crystal  case  functional  remark  result
a free-standing (111) film of 5 cation layers cut from polar orthorhombic (Pca21) ZrO2  polar axis c, with 1 × (3 O replaced by 2 N) on each face per 46 Å² cell  one-shot HSE06 on r2SCAN+rVV10 orbitals and geometries  not checked against measurements; includes the effect of the field from its faces' net charge; it may have no barrier to the lower form; only metastable  surface excess energy per unit area, averaged over the top and bottom surfaces and referenced to the crystal and free NH3 and H2O at 0 K 2.902 J/m^2; energy above the monoclinic bulk (space group P21/c), with NH3 and H2O referenced to the free molecules at 0 K 891.2 meV per cation; E_sub per 2 N replacing 3 O (bare film reference, NH3 source, H2O by-product, negative if favorable) 4.731 eV
free-standing (100) slab of tetragonal (P42/nmc) HfO2 with 6 cation layers  pristine surface, indexed using lattice parameters 3.6, 3.6 and 5.2 Å  r2SCAN+rVV10  not checked against measurements; the film left that phase as it relaxed, and what it became depends on the search  slab energy in excess of the bulk crystal divided by the total area of both surfaces 1.599 J/m^2; excess energy over the monoclinic bulk crystal (space group P21/c) 739.6 meV per cation; absolute value of the vacuum-level discontinuity across the film 0.00 eV
a free-standing (001) film of 2 cation layers cut from polar orthorhombic (Pca21) Hf0.5Zr0.5O2  polar axis c, Hf and Zr in alternate planes, 1×2 cell, with 1 × (O²⁻ added on the positive face and O²⁻ taken off on the negative face) per 53 Å² cell, faces named by its polarization as cut  LDA on r2SCAN+rVV10 geometries  not checked against measurements; the film left that phase as it relaxed, and what it became depends on the search  slab energy in excess of the bulk crystal divided by the total area of both surfaces 1.377 J/m^2; excess energy over the monoclinic bulk crystal (space group P21/c) 1180.0 meV per cation; vacuum level difference between the polar faces (positive minus negative) 0.00 eV
wurtzite AlN (0001) slab model (space group P63mc, 2 cation layers, no substrate)  bare, faces named by its polarization as cut  LDA on r2SCAN+rVV10 geometries  not checked against measurements; the film left that phase as it relaxed, and what it became depends on the search  slab energy in excess of the bulk crystal divided by the total area of both surfaces 1.481 J/m^2; energy relative to bulk wurtzite (P63mc) 769.9 meV per cation; vacuum level difference between the polar faces (positive minus negative) 0.00 eV